crystal & case & theory & remark & result \\
\hline
the gas-phase ligand exchange TaH2(CH3O)3 + AlH3 → TaH3(CH3O)2 + AlH2(CH3O) & - & ωB97X-D3(BJ) & - & singlet TS entropy relative to isolated reactants (T = 298 K, p = 1 bar) -169.0 J/(mol K); ZPE correction to the singlet barrier height measured from the isolated reactants 15.1 kJ mol⁻¹ \\
gas-phase reaction Al(CH3CH(CH2)CH3)2(Me-amd) → Al(CH3NC(CH2)NCH3)(CH3CH(CH2)CH3) + CH3CH(CH3)CH3 & Me-amd: N,N'-dimethylacetamidinate & PBE0-D3(BJ) & the same calculation in ωB97M-V missed its lab check on main-group barriers & single-step activation entropy at 298 K and 1 bar -37 J/(mol K) \\
vapor-phase conversion of CuI and SiCl$_{4}$ into CuCl and SiCl$_{3}$I by exchange of ligands & - & ωB97X-D3(BJ) & - & singlet TS entropy relative to isolated reactants (T = 298 K, p = 1 bar) -143.5 J/(mol K); ZPE correction to the singlet barrier height measured from the isolated reactants 1.2 kJ mol⁻¹ \\
gas-phase formation of SnClI$_{3}$ and HCl from SnCl$_{2}$I$_{2}$ and HI by protonolysis & - & ωB97X-D3(BJ) & - & singlet TS entropy relative to isolated reactants (T = 298 K, p = 1 bar) -151.2 J/(mol K); ZPE correction to the singlet barrier height measured from the isolated reactants -2.6 kJ mol⁻¹ \\